{"compound": "Hf2CS", "space_group": "R3m, #160", "method": "PET-OMAD-S (machine-learned potential)", "shear modulus (Hill average) [GPa]": 114.0, "Young's modulus (Hill average) [GPa]": 279.2, "elastic constant C11 [GPa]": 297.5, "elastic constant C12 [GPa]": 87.04, "elastic constant C13 [GPa]": 108.6, "elastic constant C33 [GPa]": 323.7}
{"compound": "Co2Pt6Ni", "space_group": "Fmmm, #69", "method": "EAM (force field)", "shear modulus (Hill average) [GPa]": 69.76, "Young's modulus (Hill average) [GPa]": 191.4, "Poisson's ratio (Hill average)": 0.372, "longitudinal speed of sound in a polycrystal [km/s]": 4.316, "transverse speed of sound in a polycrystal [km/s]": 1.950, "elastic Debye temperature [K]": 274.6}
{"compound": "Ca3Hg2AsP3", "space_group": "Cm, #8", "method": "PET-OMAD-S (machine-learned potential)", "shear modulus (Hill average) [GPa]": 30.30, "Young's modulus (Hill average) [GPa]": 76.59, "highest zone-centre vibration of the computed cell [cm⁻¹]": 318.3, "energy of mixing from Ca3Hg2As4 and Ca3Hg2P4 in the C2/m structure [meV/atom]": 10.85, "Poisson's ratio (Hill average)": 0.264, "longitudinal speed of sound in a polycrystal [km/s]": 4.025}
{"compound": "Mg2Sc3Cu", "space_group": "P4/mmm", "method": "SevenNet-l3i5 (machine-learned potential)", "shear modulus (Hill average) [GPa]": 18.89, "Young's modulus (Hill average) [GPa]": 50.66, "elastic constant C11 [GPa]": 83.93, "elastic constant C12 [GPa]": 40.84, "elastic constant C13 [GPa]": 48.28, "elastic constant C33 [GPa]": 52.14}
{"compound": "HfW3C4", "space_group": "C2/m", "method": "MACE-MPA-0 (machine-learned potential)", "shear modulus (Hill average) [GPa]": 138.7, "Young's modulus (Hill average) [GPa]": 357.1, "Poisson's ratio (Hill average)": 0.287, "longitudinal speed of sound in a polycrystal [km/s]": 5.592, "transverse speed of sound in a polycrystal [km/s]": 3.057, "elastic Debye temperature [K]": 458.0}
{"compound": "Sc4Te4Se", "space_group": "C2/m", "method": "MACE-MPA-0 (machine-learned potential)", "shear modulus (Hill average) [GPa]": 32.24, "Young's modulus (Hill average) [GPa]": 78.16, "Poisson's ratio (Hill average)": 0.212, "longitudinal speed of sound in a polycrystal [km/s]": 4.061, "transverse speed of sound in a polycrystal [km/s]": 2.455, "elastic Debye temperature [K]": 270.9}
{"compound": "ordered Sr0.75Ca0.25S", "space_group": "P4/mmm, #123", "method": "MACE-MPA-0 (machine-learned potential)", "shear modulus (Hill average) [GPa]": 34.35, "Young's modulus (Hill average) [GPa]": 84.19, "elastic constant C11 [GPa]": 94.37, "elastic constant C12 [GPa]": 37.64, "elastic constant C13 [GPa]": 20.76, "elastic constant C33 [GPa]": 112.9}
{"compound": "MoW3Si4Ge4", "space_group": "Immm", "method": "PET-OMat-S (machine-learned potential)", "shear modulus (Hill average) [GPa]": 138.0, "Young's modulus (Hill average) [GPa]": 331.7, "highest zone-centre vibration of the computed cell [cm⁻¹]": 372.1, "energy of mixing from MoSiGe and WSiGe in the Cmmm structure [meV/atom]": 0.310, "Poisson's ratio (Hill average)": 0.202, "longitudinal speed of sound in a polycrystal [km/s]": 6.073}
{"compound": "Ca2AgN", "space_group": "Cmcm, #63", "method": "PBEsol", "shear modulus (Hill average) [GPa]": 34.97, "Young's modulus (Hill average) [GPa]": 87.07, "Poisson's ratio (Hill average)": 0.245, "longitudinal speed of sound in a polycrystal [km/s]": 4.921, "transverse speed of sound in a polycrystal [km/s]": 2.860, "elastic Debye temperature [K]": 350.3}
{"compound": "Rh5CuAl6", "space_group": "Immm, #71", "method": "SevenNet-l3i5 (machine-learned potential)", "shear modulus (Hill average) [GPa]": 32.41, "Young's modulus (Hill average) [GPa]": 91.72, "Poisson's ratio (Hill average)": 0.415, "longitudinal speed of sound in a polycrystal [km/s]": 5.433, "transverse speed of sound in a polycrystal [km/s]": 2.070, "elastic Debye temperature [K]": 293.3}
{"compound": "ordered Cu2ZnGeS2Te0.5Se1.5", "space_group": "P1, #1", "method": "PET-OMAD-S (machine-learned potential)", "shear modulus (Hill average) [GPa]": 28.66, "Young's modulus (Hill average) [GPa]": 75.74, "highest zone-centre vibration of the computed cell [cm⁻¹]": 352.2, "energy of mixing from Cu2ZnGeS2Te2 and Cu2ZnGeS2Se2 in the C2 structure [meV/atom]": 5.505, "Poisson's ratio (Hill average)": 0.322, "longitudinal speed of sound in a polycrystal [km/s]": 4.559}
{"compound": "WIr5Al4", "space_group": "P4/mmm, #123", "method": "PET-OMat-S (machine-learned potential)", "shear modulus (Hill average) [GPa]": 134.4, "Young's modulus (Hill average) [GPa]": 341.5, "elastic constant C11 [GPa]": 462.8, "elastic constant C12 [GPa]": 114.9, "elastic constant C13 [GPa]": 185.8, "elastic constant C33 [GPa]": 338.0}